Q: What does r²SCAN give for Cs2TeI6 in Fm-3m?
A: The enthalpy of formation is -1.11 eV atom⁻¹.

Q: What does HSE06 give for In3AlNAs3 in Cm?
A: The enthalpy of formation is -0.18 eV atom⁻¹.

Task: estimate the optB88-vdW result for Ca2P in I41/amd (remark: doubtful: it includes the strain energy of another functional's geometry).
Answer: enthalpy of formation -0.94 eV atom⁻¹

Q: What does r²SCAN+D3(BJ) give for KZnSb in F-43m?
A: The enthalpy of formation is -0.24 eV atom⁻¹.